Computed values

At the r²SCAN+rVV10 level, the etch step (*Si)(*SiF)2SiF + MeOH(g) → (*Si)(*SiF)2Si(OCH3) + HF(g) (MeOH replacing F) on Si(110) with a monolayer of F (one on each outermost Si atom) (1.25 nm² cell) (remark: this method missed its lab check on barriers) shows an E_act (adsorbed reactants → TS) of 1.19 eV, a transition state energy ETS referenced to the free reactants of 0.62 eV, an activation energy of the reverse reaction starting from the adsorbed products of 0.52 eV and an effective barrier (largest energy rise from an earlier to a later state along the pathway, including desorption) of 1.19 eV.
According to rev-vdW-DF2//r²SCAN+rVV10, the reaction MoOCl4 → MoOCl4* (with its Mo=O added across a bond of the surface's Si, which opens) on amorphous SiO₂ after drying, with exposed, strained Si and a free OH coverage of 1.4 per nm² (1.45 nm² cell) (remark: r2SCAN+rVV10 missed its lab check on barriers; one patch of a glass that a learned potential made; the slab has a lower form) has a surface reaction barrier starting from the adsorbed state of 0.41 eV and a ΔETS (vs. separated reactants) of -0.30 eV.
According to rev-vdW-DF2//r²SCAN+rVV10, the etch step (*Si)2(*SiF)GeF + HF(g) → (*Si)2GeF2 + *SiHF (HF breaking the Ge-Si dimer bond) on Si₀.₅Ge₀.₅(100)-(2×1) with one F per dimer atom (at a site where one Ge atom starts bonded to F at 1.74, Si at 2.40, Si at 2.41, Si at 2.46 Å, 1.22 nm² cell) (remark: r2SCAN+rVV10 missed its lab check on barriers; one random arrangement of the alloy) has an E(TS) − E(adsorbed state) of 1.40 eV, an apparent activation barrier relative to the separated reactants of 1.05 eV and a reverse barrier of 1.73 eV.
At the rev-vdW-DF2//r²SCAN+rVV10 level, the reaction C3H8(g) → CH(CH3)2* + H* (dissociative adsorption; CH(CH3)2 goes to the Si atom and H to the C atom) at an atom of a step's edge and the lower terrace's nearest (bare C and bare Si) on 4H-SiC(0001) with single-bilayer steps and hydrogen passivation everywhere but the reaction site (2.62 nm² cell) (remark: r2SCAN+rVV10 missed its lab check on barriers) shows a barrier height referenced to the adsorbed state of 0.52 eV, a relative energy of the transition state (zero = separated reactants) of 0.19 eV, a reverse barrier of 2.47 eV and a maximum uphill energy along the reaction pathway, from any state to any later one of 0.52 eV.
At the rev-vdW-DF2//r²SCAN+rVV10 level, the reaction W(CO)6 → W(CO)5* + CO on amorphous Si₃N₄ with 4.3×10¹⁴ cm⁻² NH₂ and 4.3×10¹⁴ cm⁻² NH (1.16 nm² cell) (remark: r2SCAN+rVV10 missed its lab check on barriers; its edge-sharing tetrahedra may be unusually reactive; one patch of a glass that a learned potential made; the slab has a lower form) shows a surface reaction barrier starting from the adsorbed state of 1.27 eV and a ΔETS (vs. separated reactants) of 0.80 eV.
At the RPBE//r²SCAN+rVV10 level, the reaction O-Hf(C5H5)(NMe2)2* + H2O → O-Hf(C5H5)(NMe2)(OH)* + HNMe2 (co-reactant's ligand exchange; following O-H* + HfCp(NMe2)3 → O-Hf(C5H5)(NMe2)2* + HNMe2; the grafted Hf is bonded to two O of the surface) on hydroxylated monoclinic ZrO₂(-111) with 4.5 bridging OH/nm² (1.33 nm² cell) (remark: r2SCAN+rVV10 missed its lab check on barriers; a higher saddle may lie on the way; the barrier may be largely the molecule's release from another site) shows a barrier height referenced to the adsorbed state of 1.07 eV, a relative energy of the transition state (zero = separated reactants) of 0.47 eV, a reverse reaction barrier relative to the adsorbed product state of 1.01 eV and an overall reaction barrier, maximum energy rise from any state to a subsequent state, including product desorption of 1.07 eV.
According to ωB97M-V//r²SCAN+rVV10, the reaction O-H* + MoO2Cl2 → O-MoO2Cl* + HCl (first ligand exchange) on hydroxylated monoclinic HfO2(001), with 7.6 bridging OH per nm² (1.06 nm² cell) (remark: r2SCAN+rVV10 missed its lab check on barriers; a lower path may exist) has a barrier height referenced to the adsorbed state of 1.84 eV, a relative energy of the transition state (zero = separated reactants) of -0.27 eV and a reverse reaction barrier relative to the adsorbed product state of 1.58 eV.
At the ωB97M-V//r²SCAN+rVV10 level, the reaction GeH3* → GeH* + H2(g) (elimination from an adsorbed fragment; the group's H leaves with one of its own H atoms) at two bonded surface atoms (Ge-GeH3 and Ge-H) on otherwise hydrogen-terminated Ge(110) surface (1.36 nm² cell) (remark: not checked against measurements; a higher saddle may lie on the way; a lower path may exist; the saddle covers only part of the step; the surface rearranged as it relaxed) shows an activation energy Ea of 1.88 eV and a reverse reaction barrier relative to the adsorbed product state of 0.45 eV.
At the r²SCAN+rVV10 level, the reaction O-H* + MoCl5 → O-MoCl4* + HCl at a full inhibitor layer of bis(dimethylamino)dimethylsilane (bound by SiMe2(NMe2)2 + H* → SiC4H12N* + C2H7N; 3.1 per nm²), less one molecule per cell, on amorphous Ta₂O₅ with 4.7 OH/nm² (1.27 nm² cell) (remark: not checked against measurements; an unconfirmed saddle; one patch of a glass that a learned potential made; other bonds change too; the adsorbed precursor is ionized, so this holds only at about one per cell; the slab has a lower form) shows a surface reaction barrier starting from the adsorbed state of 0.30 eV.
At the rev-vdW-DF2//r²SCAN+rVV10 level, the etch step *Pt + *O → PtO(g) (the Pt is an adatom, and takes O from the terrace) on Pt(111) whose terrace holds 0.9 O atoms per nm² (1.07 nm² cell) (remark: not checked against measurements; its electronic state is in doubt) shows an energy barrier of 0.50 eV.
According to HSE06-D3(BJ)//r²SCAN+rVV10, the reaction SiPh(OMe)3 → SiPh(OMe)2* + OMe* (SiPh(OMe)3 = trimethoxy(phenyl)silane) on amorphous Al₂O₃ with 7.2 OH/nm² (2.22 nm² cell) (remark: r2SCAN+rVV10 missed its lab check on barriers; one patch of a glass that a learned potential made; the slab has a lower form) has a surface reaction barrier starting from the adsorbed state of 1.16 eV and a ΔETS (vs. separated reactants) of -0.54 eV.
According to rev-vdW-DF2//r²SCAN+rVV10, the reaction PhSH → SH* + C6H5* (PhSH = benzenethiol) on clean Cu(111) surface (0.88 nm² cell) (remark: r2SCAN+rVV10 missed its lab check on barriers) has a surface reaction barrier starting from the adsorbed state of 1.10 eV and a ΔETS (vs. separated reactants) of 0.22 eV.
At the RPBE//r²SCAN+rVV10 level, the reaction SiMe2(NMe2)2 → C6H17N2Si* + H* (by C-H scission, on the surface's metal atoms; SiMe2(NMe2)2 = bis(dimethylamino)dimethylsilane) on bare TiN(100) (1.16 nm² cell) (remark: r2SCAN+rVV10 missed its lab check on barriers) shows a surface reaction barrier starting from the adsorbed state of 1.87 eV and a ΔETS (vs. separated reactants) of 2.76 eV.
At the HSE06-D3(BJ)//r²SCAN+rVV10 level, the reaction O-H* + HfCpCl3 → O-HfCl3* + CpH (HfCpCl3 = trichloro(cyclopentadienyl)hafnium) on amorphous TiO₂ with 4.1 OH/nm² (1.46 nm² cell) (remark: r2SCAN+rVV10 missed its lab check on barriers; one patch of a glass that a learned potential made) shows a surface reaction barrier starting from the adsorbed state of 1.21 eV and a ΔETS (vs. separated reactants) of -0.81 eV.